Simulation summary

According to HSE06, a Ga-for-Sn substitution (8-fold site) in tetragonal BaPtSn3 in I4mm, no. 107 (substitution level 1/15) has an energy of substitution of 0.11 eV.
According to vdW-DF3-opt1, a (010)-oriented surface of monoclinic ordered CdS0.75Te0.25 in Cm, no. 8 (8.5-Å-thick slab) has an ionization potential of 5.92 eV.
At the HSE06 level, a (101) surface slab of AgEuFSe (thickness ≈ 11 Å) shows a highest spin moment of any atom of 6.870 μB.
According to r2SCAN, a Mn-for-Cr substitution in tetragonal CrF3O in P4_1, no. 76 (substitution level 1/8) (remark: doubtful) has a computed width of the largest electronic gap close to EF of 1.067 eV and a computed E_LUMO − E_HOMO of 1.067 eV.
At the HSE06 level, a (010)-oriented surface of orthorhombic C4FeSc3 in Immm, no. 71 (6.5-Å-thick slab) shows a computed band gap Eg of 0.00 eV. Measurements on bulk C4FeSc3 (Immm) find a band gap of 0 eV (a metal, no gap).
According to PBEsol, the (001) surface of Hf2IrPd in C2/m (6.6 Å film) has a surface energy per unit area of 2.18 J/m2.
At the r2SCAN level, a sheet of ZrMo2Se4Te2 in Cm (2 layers) (remark: doubtful) shows a WF of 5.08 eV.
According to HSE06, Ca3MgO12 in C2 has a CaO3–MgO3 mixing energy (Aea2 endmembers as reference) of -3.242 meV atom⁻¹.
At the HISS level, a neutral Ba vacancy defect (4-fold site) in triclinic Ba8IrO2 in P-1, no. 2 (33-atom host supercell) shows a DOS within ~0.4 eV of EF of 0.707 states/eV per atom.
At the PBEsol level, tetragonal CoFe5 in P4/mmm, no. 123 shows an a-axis length of 2.796 Å and a cell parameter along the c axis of 8.395 Å.
According to LDA, a (11-20)-oriented surface of trigonal ordered In0.5Al1.5NAs in P3m1, no. 156 (5.5-Å-thick slab) has an electron affinity χ of 4.74 eV.
At the LDA+U level, a (010)-oriented surface of orthorhombic Cl3FK2V in Immm, no. 71 (9.8-Å-thick slab) (remark: not the ground state) shows an ionization potential of 3.79 eV.